The N-N pair (N_{O}–N_{O}) in bixbyite indium oxide (No. 206) (charge +3, spin 1/2, about C1 symmetry, nucleus: In with 5 O at 2.08 to 2.17 Å, 2.75 Å from the atom with the most spin) was studied in HSE06 (remark: the isotropic part lacks core polarization), where its principal ¹¹⁵In hyperfine value (smallest in size) equals 18.9 MHz, its principal ¹¹⁵In hyperfine value (middle in size) equals 19.3 MHz and its principal ¹¹⁵In hyperfine value (largest in size) equals 26.7 MHz.

Ga-site Ag (Ag_{Ga}) in IGZO (InGaZnO4) (No. 10) (Ga and Zn ordered in rows, charge -1, spin 1/2, about Cs symmetry, nucleus: In with 6 O at 2.16 to 2.23 Å, 3.68 Å from the atom with the most spin) was studied in HSE06 (remark: the isotropic part lacks core polarization), where its principal ¹¹⁵In hyperfine value (smallest in size) equals -12.7 MHz, its principal ¹¹⁵In hyperfine value (middle in size) equals -14.7 MHz and its principal ¹¹⁵In hyperfine value (largest in size) equals -14.9 MHz.